Simulation summary

* MgZn$_{2}$Se$_{2}$Te (Cm): HSE06 heat of formation -0.9 eV/atom
* YScN$_{2}$ (C2/m), neutral interstitial Y, 32-atom cell, from the pure elements: r2SCAN+D3(BJ)-ATM (remark: doubtful: it includes the strain energy of another functional's geometry) E$_{f}$ 7.6 eV